First-principles data

Compound & Functional & Remark & Result \\
\hline
NiAl(110) bonded to fluorite-type CaF2(111) & r²SCAN+rVV10 & this method failed a lab check: a work of adhesion's change between two substrates & interfacial work of separation 0.430 J m-2; interfacial work of adhesion (bounded above by 2γ of the metal) 0.434 J m-2; equilibrium wetting angle θeq 142 degrees \\
orthorhombic BaCO3(001)/cubic ZrO2(111) interface & r²SCAN+rVV10 with HSE06 band edges & - & band offset VBM(BaCO3) − VBM(ZrO2) 1.69 eV; band offset CBM(BaCO3) − CBM(ZrO2) 2.96 eV \\